{"formula": "bare NiSi (010) substrate (Pnma axes, b < a, c)", "case": "surface Si atom (bonded to 4 Ni and Si, and to C of the adsorbate; 0.2 Å above the adsorbate-free surface's top heavy atom) beside intact adsorbed HCHO, surface coverage 0.89 nm⁻²", "xc": "r2SCAN+rVV10", "remark": "the thin slab distorts; the surface is metastable, as it has a lower form", "shortest bond length Si-Ni [Å]": 2.30, "longest bond length Si-Ni [Å]": 2.44, "bond length Si-Si [Å]": 2.46, "bond length Si-C (to the adsorbate) [Å]": 1.95}